Calculated properties

compound & space group & case & method & remark & result \\
\hline
monoclinic Mo2Se7TeW2 & Pm & (100) in-plane biaxial strain of +1.5%, no out-of-plane cell relaxation & rev-vdW-DF2 & - & mh* (harmonic average over directions) 0.936 mₑ; energy difference ΔE with respect to the unstrained lattice 5.903 meV per atom; direction-averaged in-plane stress σip (positive for tension) 3.000 GPa \\
orthorhombic C4PbSi3 & Amm2 & ordered Imm2 structure & PBE+D3 & doubtful: it includes the strain energy of another functional's geometry & formation enthalpy 0.32 eV per atom \\
Ge3SiO8 & Cmmm & +1.5% biaxial strain in the (100) plane & PET-OMat-S (machine-learned potential) & - & energy difference ΔE with respect to the unstrained lattice 7.615 meV per atom; direction-averaged in-plane stress σip (positive for tension) 8.417 GPa \\
trigonal Ag-In compound AgIn & P-3m1 & under biaxial strain of +1% in the (0001) plane & r2SCAN meta-GGA & doubtful: the k-mesh, or the interpolation on it, may be too coarse & near-Fermi-level density of states (DOS, window half-width ≈ 0.2 eV) 0.353 states/eV per atom; average band velocity magnitude at EF 9.830 10⁵ m/s \\
orthorhombic mercury zinc telluride (Hg2ZnTe3) & Imm2 & uniaxial strain ε = +2% along [010] & DFT (PBE) & - & atomic volume 34.5 A^3/atom \\
orthorhombic scandium tantalum oxide (ScTaO4) & Cmc21 & uniaxial strain ε = -1.5% along [010] & DFT (PBEsol) & - & computed smallest valence-to-conduction band gap at the same k-point 3.562 eV \\
Li2RhInO4 & P-3m1 & - & GW (G0W0 from PBE) & - & computed smallest valence-to-conduction band gap at the same k-point 1.229 eV \\
cubic BaO6SnSrTi & F-43m & - & HSE06 hybrid DFT & - & computed energy gap 4.73 eV \\